Calculated properties

Calculations on the band of the symmetric C-H stretch of CH3 bonded to Si (one mode per cell) at the reacting site after the step SiH3CH3(g) → SiH2CH3* + H* (at the two atoms of one dimer (bare Ge and bare Ge)) on Si(001)-(2×1) slab with the remaining surface sites passivated by hydrogen (2.4 nm² surface cell) with r2SCAN+rVV10 (remark: the product may have lower forms) yield a ν̃_harm of 3016 cm⁻¹, an anharmonic frequency (Morse estimate) of 2889 cm⁻¹ and a harmonic frequency with H replaced by D of 2165 cm⁻¹.

With rev-vdW-DF2, we obtain for the band of the bend of OH bonded to Si (mixed with the antisymmetric Si-O stretch of O bonded to two Si; the 2nd highest in wavenumber of 3 such; one mode per cell) at the reacting site before the step O-H* + O-SiMe2(NMe2)* → (O)2SiMe2* + HNMe2 (earlier: SiMe2(NMe2)2 binds at O-H and loses NMe2 as HNMe2) on amorphous SiO2 with 4.1 OH/nm² (1.5 nm² surface cell) (remark: such values missed their lab check in r2SCAN+rVV10; one small patch, and a learned potential made the glass) a ν̃_harm of 1104 cm⁻¹.